Simulation summary

[PET-MAD-S 1.6+D3(BJ) (machine-learned potential)] tetragonal Al1 B4 N5 in I-4m2, #119: elastic stiffness c44 = 304.8 GPa, νH = 0.164, hardness (Vickers, empirical estimate) = 41.93 GPa, polycrystalline longitudinal elastic wave velocity vl = 14.02 km s⁻¹, aggregate shear-wave velocity VS = 8.888 km s⁻¹, θD^el = 1549 K
[PBEsol] monoclinic Cr1 Fe3 Li4 O8 in P2/m, #10, -2.4% biaxial strain in the (001) plane: DOS within ~0.4 eV of EF = 0.517 states/eV per atom, spin polarization near EF = -48.02 %, maximum local spin moment = 2.532 μB
[MACE-MPA-0 (machine-learned potential)] trigonal Co3 Fe2 Zn1 in P-3m1, #164: elastic stiffness c44 = 75.93 GPa, νH = 0.308, polycrystalline longitudinal elastic wave velocity vl = 6.135 km s⁻¹, aggregate shear-wave velocity VS = 3.229 km s⁻¹, θD^el = 472.4 K
[r²SCAN] monoclinic In1 Nb2 O6 in C2/m, #12, at 16 GPa: longest Nb–X distance (X = first-shell neighbor) = 2.180 angstrom, dilatation ΔV/V = -12.91 %